Computed values

1. NbPdGa in I4mm, (110) surface plane, 12.3 Å film: HSE work function φ 4.26 eV
2. TiTaWAl in P4mm, (110) surface plane, 11.5 Å film: optB88-vdW work function φ 4.97 eV
3. Ba2Pt2Al in R-3m, (11-20) surface plane, 4.4 Å film: r2SCAN+SOC work function φ 2.08 eV
4. LaIr2Al2, slab cut parallel to the (100) plane, about 8 Å thick (on the ordered crystal's own axes), with In for the outermost Al: HSE work function φ 3.85 eV
5. Nb2VWC3 in R3m, (11-20) surface, 7.7 Å film: HSE work function φ 3.68 eV
6. Ca4Mg in P-421c, (001) surface, 15.4 Å film: HISS work function φ 2.81 eV
7. Au4Ag3 in Immm, (110) surface plane, 11.7 Å film: r2SCAN+SOC work function φ 4.85 eV
8. ScNbSi in P4/nmm, (100) surface plane, 3.8 Å film: MVS work function φ 3.34 eV
9. CaCu9Cd2, slab cut parallel to the (100) plane, about 8 Å thick, with Zn for the outermost Cd: r²SCAN work function φ 4.47 eV
10. YCr6Ge6 in P6/mmm, (10-11) surface plane, 3.9 Å film: HSE work function φ 4.67 eV
11. BaCu2Al in R-3m, (10-10) surface plane, 6.2 Å film: HSE work function φ 2.95 eV
12. Hf2TaS3Se3, sheet: HSE (remark: doubtful) work function φ 4.94 eV
13. La2PtAs2 in P63/mmc, (10-10) surface plane, 11.3 Å film: r2SCAN+D3(BJ)-ATM+SOC work function φ 3.09 eV
14. Y2ScGa6 in P6/mmm, (10-10) surface plane, 6.3 Å film: LDA work function φ 4.46 eV
15. Ni3Si4 in C2/m, (001) surface plane, 13.5 Å film: HSE work function φ 4.49 eV
16. AuO in C2/c, (001) surface plane, 10.2 Å film: mBEEF work function φ 6.08 eV
17. La8Al2Ge in C2/m, (010) surface, 7.8 Å film: GGA-PBEsol work function φ 3.22 eV
18. YGa3Al2 in P-3m1, (11-20) surface plane, 11.3 Å film: r2SCAN+SOC work function φ 4.10 eV
19. Ti5WMn4 in P4/mmm, (110) surface, 8.4 Å film: r²SCAN (remark: doubtful) work function φ 4.43 eV
20. YbNi2Ge2 in I4/mmm, (100) surface plane, 8.0 Å film: HSE work function φ 4.15 eV
21. NiZrP2 in P4/nmm, (100) surface plane, 3.6 Å film: AM05 work function φ 4.20 eV
22. Y4Au5In in P4/mmm, (110) surface, 7.5 Å film: HSE03 work function φ 3.42 eV
23. MgIrRhAl in F-43m, (110) surface plane, 4.3 Å film: HSE work function φ 4.43 eV
24. Fe6Ga in R-3m, (0001) surface plane, 17.1 Å film: HSE work function φ 3.58 eV